DFT results

pseudomorphic Pd/Rh(111) by rev-vdW-DF2 (remark: the same calculation in r2SCAN+rVV10 missed its lab check on wetting) -> energy change per atom on transferring metal from its unstrained bulk to monolayer 1 (negative when it wets) -0.26 eV, incremental formation energy per atom of layer 2 vs. unstrained bulk metal 0.00 eV, incremental formation energy per atom of layer 3 vs. unstrained bulk metal 0.03 eV, first-monolayer wetting energy per unit area relative to the bulk metal (negative = wetting) -0.65 J m⁻², first-layer binding energy per atom with respect to isolated gas-phase atoms (positive if bound) 4.28 eV, energy cost per atom of placing the first monolayer in the second layer, with the substrate's top layer above it 0.47 eV
pseudomorphic Fe/Co(0001) by PBEsol (remark: the same calculation in r2SCAN+rVV10 missed its lab check on wetting; a layer relaxed to another structure in this method) -> energy change per atom on transferring metal from its unstrained bulk to monolayer 1 (negative when it wets) 0.21 eV, incremental formation energy per atom of layer 2 vs. unstrained bulk metal 0.15 eV, first-monolayer wetting energy per unit area relative to the bulk metal (negative = wetting) 0.65 J m⁻², first-layer binding energy per atom with respect to isolated gas-phase atoms (positive if bound) 5.45 eV, energy cost per atom of placing the first monolayer in the second layer, with the substrate's top layer above it -0.03 eV
pseudomorphic Nb/TaC(100) with a clean substrate surface by PBEsol (remark: the same calculation in r2SCAN+rVV10 missed its lab check on wetting) -> energy change per atom on transferring metal from its unstrained bulk to monolayer 1 (negative when it wets) 0.52 eV, first-monolayer wetting energy per unit area relative to the bulk metal (negative = wetting) 0.83 J m⁻²
pseudomorphic Rh/Zn(0001) by PBEsol (remark: the same calculation in r2SCAN+rVV10 missed its lab check on wetting) -> energy change per atom on transferring metal from its unstrained bulk to monolayer 1 (negative when it wets) 0.48 eV, incremental formation energy per atom of layer 2 vs. unstrained bulk metal 0.22 eV, incremental formation energy per atom of layer 3 vs. unstrained bulk metal 0.01 eV, first-monolayer wetting energy per unit area relative to the bulk metal (negative = wetting) 1.31 J m⁻², first-layer binding energy per atom with respect to isolated gas-phase atoms (positive if bound) 6.20 eV, energy cost per atom of placing the first monolayer in the second layer, with the substrate's top layer above it -0.73 eV
pseudomorphic Pd/Ag(100) by PBEsol (remark: the same calculation in r2SCAN+rVV10 missed its lab check on wetting) -> energy change per atom on transferring metal from its unstrained bulk to monolayer 1 (negative when it wets) 0.34 eV, incremental formation energy per atom of layer 2 vs. unstrained bulk metal 0.07 eV, incremental formation energy per atom of layer 3 vs. unstrained bulk metal 0.02 eV, first-monolayer wetting energy per unit area relative to the bulk metal (negative = wetting) 0.66 J m⁻², first-layer binding energy per atom with respect to isolated gas-phase atoms (positive if bound) 4.10 eV, energy cost per atom of placing the first monolayer in the second layer, with the substrate's top layer above it -0.46 eV
pseudomorphic Co/Al(111) by PBEsol (remark: the same calculation in r2SCAN+rVV10 missed its lab check on wetting) -> energy change per atom on transferring metal from its unstrained bulk to monolayer 1 (negative when it wets) 0.71 eV, incremental formation energy per atom of layer 2 vs. unstrained bulk metal 0.34 eV, incremental formation energy per atom of layer 3 vs. unstrained bulk metal 0.44 eV, first-monolayer wetting energy per unit area relative to the bulk metal (negative = wetting) 1.63 J m⁻², first-layer binding energy per atom with respect to isolated gas-phase atoms (positive if bound) 5.11 eV, energy cost per atom of placing the first monolayer in the second layer, with the substrate's top layer above it -1.17 eV
pseudomorphic Os on bare cubic TaN(100) by rev-vdW-DF2 (remark: the same calculation in r2SCAN+rVV10 missed its lab check on wetting; depends on the slab's thickness, as the crystal is unstable; includes a change of the substrate itself; a soft, vacancy-free slab, unlike the real crystal; the slab's layers can slide, which moves energies by 0.2 eV) -> energy change per atom on transferring metal from its unstrained bulk to monolayer 1 (negative when it wets) 1.75 eV, first-monolayer wetting energy per unit area relative to the bulk metal (negative = wetting) 2.91 J m⁻², first-layer binding energy per atom with respect to isolated gas-phase atoms (positive if bound) 6.97 eV
pseudomorphic Ni/TiC(100) with a clean substrate surface by rev-vdW-DF2 (remark: the same calculation in r2SCAN+rVV10 missed its lab check on wetting) -> energy change per atom on transferring metal from its unstrained bulk to monolayer 1 (negative when it wets) 0.70 eV, incremental formation energy per atom of layer 2 vs. unstrained bulk metal 0.03 eV, incremental formation energy per atom of layer 3 vs. unstrained bulk metal -0.01 eV, first-monolayer wetting energy per unit area relative to the bulk metal (negative = wetting) 1.20 J m⁻²
pseudomorphic Fe/TaC(100) with a clean substrate surface by RPBE (remark: the same calculation in r2SCAN+rVV10 missed its lab check on wetting) -> energy change per atom on transferring metal from its unstrained bulk to monolayer 1 (negative when it wets) 0.96 eV, incremental formation energy per atom of layer 2 vs. unstrained bulk metal -0.49 eV, incremental formation energy per atom of layer 3 vs. unstrained bulk metal 0.18 eV, first-monolayer wetting energy per unit area relative to the bulk metal (negative = wetting) 1.55 J m⁻², first-layer binding energy per atom with respect to isolated gas-phase atoms (positive if bound) 3.31 eV
pseudomorphic Pd/Re(0001) by RPBE (remark: the same calculation in r2SCAN+rVV10 missed its lab check on wetting; this method wrongly makes the bulk metal magnetic) -> energy change per atom on transferring metal from its unstrained bulk to monolayer 1 (negative when it wets) -0.60 eV, incremental formation energy per atom of layer 2 vs. unstrained bulk metal -0.12 eV, incremental formation energy per atom of layer 3 vs. unstrained bulk metal 0.10 eV, first-monolayer wetting energy per unit area relative to the bulk metal (negative = wetting) -1.44 J m⁻²
pseudomorphic Al/Ti(0001) by rev-vdW-DF2 (remark: the same calculation in r2SCAN+rVV10 missed its lab check on wetting; the slab's magnetism may be an artefact) -> energy change per atom on transferring metal from its unstrained bulk to monolayer 1 (negative when it wets) -0.79 eV, incremental formation energy per atom of layer 2 vs. unstrained bulk metal -0.05 eV, incremental formation energy per atom of layer 3 vs. unstrained bulk metal 0.03 eV, first-monolayer wetting energy per unit area relative to the bulk metal (negative = wetting) -1.72 J m⁻², first-layer binding energy per atom with respect to isolated gas-phase atoms (positive if bound) 4.14 eV, energy cost per atom of placing the first monolayer in the second layer, with the substrate's top layer above it 0.32 eV
pseudomorphically strained Pt thin film on an adsorbate-free Ta-terminated θ-TaN(0001) substrate by RPBE (remark: the same calculation in r2SCAN+rVV10 missed its lab check on wetting) -> energy change per atom on transferring metal from its unstrained bulk to monolayer 1 (negative when it wets) -1.49 eV, incremental formation energy per atom of layer 2 vs. unstrained bulk metal 0.03 eV, incremental formation energy per atom of layer 3 vs. unstrained bulk metal 0.25 eV, first-monolayer wetting energy per unit area relative to the bulk metal (negative = wetting) -3.21 J m⁻², first-layer binding energy per atom with respect to isolated gas-phase atoms (positive if bound) 6.32 eV
pseudomorphic Co on monolayer h-BN by PBEsol (remark: the same calculation in r2SCAN+rVV10 missed its lab check on wetting) -> energy change per atom on transferring metal from its unstrained bulk to monolayer 1 (negative when it wets) 1.81 eV, incremental formation energy per atom of layer 2 vs. unstrained bulk metal -0.46 eV, incremental formation energy per atom of layer 3 vs. unstrained bulk metal 0.06 eV, first-monolayer wetting energy per unit area relative to the bulk metal (negative = wetting) 5.34 J m⁻², first-layer binding energy per atom with respect to isolated gas-phase atoms (positive if bound) 4.01 eV
pseudomorphic Al/V(100) by PBEsol (remark: the same calculation in r2SCAN+rVV10 missed its lab check on wetting) -> energy change per atom on transferring metal from its unstrained bulk to monolayer 1 (negative when it wets) -1.11 eV, incremental formation energy per atom of layer 2 vs. unstrained bulk metal 0.14 eV, incremental formation energy per atom of layer 3 vs. unstrained bulk metal 0.02 eV, first-monolayer wetting energy per unit area relative to the bulk metal (negative = wetting) -2.04 J m⁻², first-layer binding energy per atom with respect to isolated gas-phase atoms (positive if bound) 4.92 eV, energy cost per atom of placing the first monolayer in the second layer, with the substrate's top layer above it 1.24 eV
pseudomorphic W/Os(0001) by RPBE (remark: the same calculation in r2SCAN+rVV10 missed its lab check on wetting) -> energy change per atom on transferring metal from its unstrained bulk to monolayer 1 (negative when it wets) 0.24 eV, incremental formation energy per atom of layer 2 vs. unstrained bulk metal 0.35 eV, incremental formation energy per atom of layer 3 vs. unstrained bulk metal 0.44 eV, first-monolayer wetting energy per unit area relative to the bulk metal (negative = wetting) 0.58 J m⁻², first-layer binding energy per atom with respect to isolated gas-phase atoms (positive if bound) 7.42 eV, energy cost per atom of placing the first monolayer in the second layer, with the substrate's top layer above it -0.26 eV
pseudomorphic Cu/TiN(100) with a clean substrate surface by rev-vdW-DF2 (remark: the same calculation in r2SCAN+rVV10 missed its lab check on wetting) -> energy change per atom on transferring metal from its unstrained bulk to monolayer 1 (negative when it wets) 0.94 eV, incremental formation energy per atom of layer 2 vs. unstrained bulk metal -0.22 eV, incremental formation energy per atom of layer 3 vs. unstrained bulk metal 0.06 eV, first-monolayer wetting energy per unit area relative to the bulk metal (negative = wetting) 1.68 J m⁻², first-layer binding energy per atom with respect to isolated gas-phase atoms (positive if bound) 2.66 eV
pseudomorphic Au/Os(0001) by r2SCAN+rVV10 (remark: this method missed its lab check on wetting) -> energy change per atom on transferring metal from its unstrained bulk to monolayer 1 (negative when it wets) -0.42 eV, incremental formation energy per atom of layer 2 vs. unstrained bulk metal -0.02 eV, incremental formation energy per atom of layer 3 vs. unstrained bulk metal 0.05 eV, first-monolayer wetting energy per unit area relative to the bulk metal (negative = wetting) -1.04 J m⁻², first-layer binding energy per atom with respect to isolated gas-phase atoms (positive if bound) 4.24 eV, energy cost per atom of placing the first monolayer in the second layer, with the substrate's top layer above it 1.84 eV
pseudomorphic Hf on bare MgO(100) by r2SCAN+rVV10 (remark: this method missed its lab check on wetting) -> energy change per atom on transferring metal from its unstrained bulk to monolayer 1 (negative when it wets) 1.55 eV, incremental formation energy per atom of layer 2 vs. unstrained bulk metal -0.26 eV, incremental formation energy per atom of layer 3 vs. unstrained bulk metal 0.17 eV, first-monolayer wetting energy per unit area relative to the bulk metal (negative = wetting) 2.82 J m⁻², first-layer binding energy per atom with respect to isolated gas-phase atoms (positive if bound) 5.14 eV
pseudomorphic Mo/Ir(100) by r2SCAN+rVV10 (remark: this method missed its lab check on wetting) -> energy change per atom on transferring metal from its unstrained bulk to monolayer 1 (negative when it wets) -0.05 eV, incremental formation energy per atom of layer 2 vs. unstrained bulk metal 0.06 eV, incremental formation energy per atom of layer 3 vs. unstrained bulk metal 0.44 eV, first-monolayer wetting energy per unit area relative to the bulk metal (negative = wetting) -0.11 J m⁻², first-layer binding energy per atom with respect to isolated gas-phase atoms (positive if bound) 6.04 eV, energy cost per atom of placing the first monolayer in the second layer, with the substrate's top layer above it -0.82 eV
pseudomorphic W/Al(111) by rev-vdW-DF2 (remark: the same calculation in r2SCAN+rVV10 missed its lab check on wetting) -> energy change per atom on transferring metal from its unstrained bulk to monolayer 1 (negative when it wets) 1.22 eV, incremental formation energy per atom of layer 2 vs. unstrained bulk metal 0.18 eV, incremental formation energy per atom of layer 3 vs. unstrained bulk metal 0.40 eV, first-monolayer wetting energy per unit area relative to the bulk metal (negative = wetting) 2.77 J m⁻², first-layer binding energy per atom with respect to isolated gas-phase atoms (positive if bound) 7.51 eV, energy cost per atom of placing the first monolayer in the second layer, with the substrate's top layer above it -1.05 eV
pseudomorphic Fe on Rh(100) by RPBE (remark: the same calculation in r2SCAN+rVV10 missed its lab check on wetting) -> energy change per atom on transferring metal from its unstrained bulk to monolayer 1 (negative when it wets) 0.03 eV, incremental formation energy per atom of layer 2 vs. unstrained bulk metal 0.06 eV, incremental formation energy per atom of layer 3 vs. unstrained bulk metal 0.01 eV, first-monolayer wetting energy per unit area relative to the bulk metal (negative = wetting) 0.06 J m⁻², first-layer binding energy per atom with respect to isolated gas-phase atoms (positive if bound) 4.24 eV, energy cost per atom of placing the first monolayer in the second layer, with the substrate's top layer above it -0.26 eV
pseudomorphic Ru/Rh(111) by RPBE (remark: the same calculation in r2SCAN+rVV10 missed its lab check on wetting) -> energy change per atom on transferring metal from its unstrained bulk to monolayer 1 (negative when it wets) 0.34 eV, incremental formation energy per atom of layer 2 vs. unstrained bulk metal -0.11 eV, incremental formation energy per atom of layer 3 vs. unstrained bulk metal -0.04 eV, first-monolayer wetting energy per unit area relative to the bulk metal (negative = wetting) 0.84 J m⁻², first-layer binding energy per atom with respect to isolated gas-phase atoms (positive if bound) 5.64 eV, energy cost per atom of placing the first monolayer in the second layer, with the substrate's top layer above it -0.35 eV
pseudomorphic Os/Zn(0001) by r2SCAN+rVV10 (remark: this method missed its lab check on wetting) -> energy change per atom on transferring metal from its unstrained bulk to monolayer 1 (negative when it wets) 1.45 eV, incremental formation energy per atom of layer 2 vs. unstrained bulk metal 0.28 eV, incremental formation energy per atom of layer 3 vs. unstrained bulk metal 0.13 eV, first-monolayer wetting energy per unit area relative to the bulk metal (negative = wetting) 3.99 J m⁻², first-layer binding energy per atom with respect to isolated gas-phase atoms (positive if bound) 7.11 eV, energy cost per atom of placing the first monolayer in the second layer, with the substrate's top layer above it -0.65 eV
pseudomorphic Ta/Au(111) by PBEsol (remark: the same calculation in r2SCAN+rVV10 missed its lab check on wetting) -> energy change per atom on transferring metal from its unstrained bulk to monolayer 1 (negative when it wets) 0.89 eV, incremental formation energy per atom of layer 2 vs. unstrained bulk metal -0.14 eV, incremental formation energy per atom of layer 3 vs. unstrained bulk metal 0.12 eV, first-monolayer wetting energy per unit area relative to the bulk metal (negative = wetting) 1.97 J m⁻², first-layer binding energy per atom with respect to isolated gas-phase atoms (positive if bound) 8.04 eV, energy cost per atom of placing the first monolayer in the second layer, with the substrate's top layer above it -0.93 eV
coherent epitaxial Zr layer on the clean TiN(111) surface with Ti as the outermost substrate layer by RPBE (remark: the same calculation in r2SCAN+rVV10 missed its lab check on wetting; the slab's magnetism may be an artefact; a layer relaxed to another structure in this method) -> energy change per atom on transferring metal from its unstrained bulk to monolayer 1 (negative when it wets) -0.11 eV, incremental formation energy per atom of layer 2 vs. unstrained bulk metal 0.19 eV, first-monolayer wetting energy per unit area relative to the bulk metal (negative = wetting) -0.23 J m⁻², first-layer binding energy per atom with respect to isolated gas-phase atoms (positive if bound) 5.77 eV
pseudomorphic Mo/TiC(100) with a clean substrate surface by rev-vdW-DF2 (remark: the same calculation in r2SCAN+rVV10 missed its lab check on wetting) -> energy change per atom on transferring metal from its unstrained bulk to monolayer 1 (negative when it wets) 1.18 eV, incremental formation energy per atom of layer 2 vs. unstrained bulk metal -0.12 eV, incremental formation energy per atom of layer 3 vs. unstrained bulk metal 0.28 eV, first-monolayer wetting energy per unit area relative to the bulk metal (negative = wetting) 2.03 J m⁻², first-layer binding energy per atom with respect to isolated gas-phase atoms (positive if bound) 5.58 eV
pseudomorphic Pd/Au(100) by rev-vdW-DF2 (remark: the same calculation in r2SCAN+rVV10 missed its lab check on wetting) -> energy change per atom on transferring metal from its unstrained bulk to monolayer 1 (negative when it wets) 0.28 eV, incremental formation energy per atom of layer 2 vs. unstrained bulk metal 0.05 eV, incremental formation energy per atom of layer 3 vs. unstrained bulk metal 0.02 eV, first-monolayer wetting energy per unit area relative to the bulk metal (negative = wetting) 0.52 J m⁻², first-layer binding energy per atom with respect to isolated gas-phase atoms (positive if bound) 3.75 eV, energy cost per atom of placing the first monolayer in the second layer, with the substrate's top layer above it -0.47 eV
pseudomorphic Rh on bare θ-TaN(0001), ending in Ta by rev-vdW-DF2 (remark: the same calculation in r2SCAN+rVV10 missed its lab check on wetting) -> energy change per atom on transferring metal from its unstrained bulk to monolayer 1 (negative when it wets) -1.16 eV, incremental formation energy per atom of layer 2 vs. unstrained bulk metal 0.74 eV, incremental formation energy per atom of layer 3 vs. unstrained bulk metal 0.24 eV, first-monolayer wetting energy per unit area relative to the bulk metal (negative = wetting) -2.50 J m⁻², first-layer binding energy per atom with respect to isolated gas-phase atoms (positive if bound) 7.27 eV
pseudomorphic Nb on Zr(0001) by r2SCAN+rVV10 (remark: this method missed its lab check on wetting; the slab's magnetism may be an artefact) -> energy change per atom on transferring metal from its unstrained bulk to monolayer 1 (negative when it wets) 0.89 eV, incremental formation energy per atom of layer 2 vs. unstrained bulk metal -0.08 eV, incremental formation energy per atom of layer 3 vs. unstrained bulk metal 0.33 eV, first-monolayer wetting energy per unit area relative to the bulk metal (negative = wetting) 1.58 J m⁻², first-layer binding energy per atom with respect to isolated gas-phase atoms (positive if bound) 5.87 eV, energy cost per atom of placing the first monolayer in the second layer, with the substrate's top layer above it -0.51 eV
pseudomorphic Ni/Os(0001) by rev-vdW-DF2 (remark: the same calculation in r2SCAN+rVV10 missed its lab check on wetting) -> energy change per atom on transferring metal from its unstrained bulk to monolayer 1 (negative when it wets) -0.18 eV, incremental formation energy per atom of layer 2 vs. unstrained bulk metal 0.23 eV, incremental formation energy per atom of layer 3 vs. unstrained bulk metal 0.24 eV, first-monolayer wetting energy per unit area relative to the bulk metal (negative = wetting) -0.44 J m⁻², energy cost per atom of placing the first monolayer in the second layer, with the substrate's top layer above it 0.68 eV
pseudomorphic Ni/V(100) by PBEsol (remark: the same calculation in r2SCAN+rVV10 missed its lab check on wetting) -> energy change per atom on transferring metal from its unstrained bulk to monolayer 1 (negative when it wets) -0.47 eV, incremental formation energy per atom of layer 2 vs. unstrained bulk metal 0.05 eV, incremental formation energy per atom of layer 3 vs. unstrained bulk metal 0.20 eV, first-monolayer wetting energy per unit area relative to the bulk metal (negative = wetting) -0.87 J m⁻², first-layer binding energy per atom with respect to isolated gas-phase atoms (positive if bound) 5.93 eV, energy cost per atom of placing the first monolayer in the second layer, with the substrate's top layer above it 0.58 eV
pseudomorphic Pt film on monolayer WSe2 by rev-vdW-DF2 (remark: the same calculation in r2SCAN+rVV10 missed its lab check on wetting) -> energy change per atom on transferring metal from its unstrained bulk to monolayer 1 (negative when it wets) 2.40 eV, incremental formation energy per atom of layer 2 vs. unstrained bulk metal 0.28 eV, incremental formation energy per atom of layer 3 vs. unstrained bulk metal 0.15 eV, first-monolayer wetting energy per unit area relative to the bulk metal (negative = wetting) 4.06 J m⁻²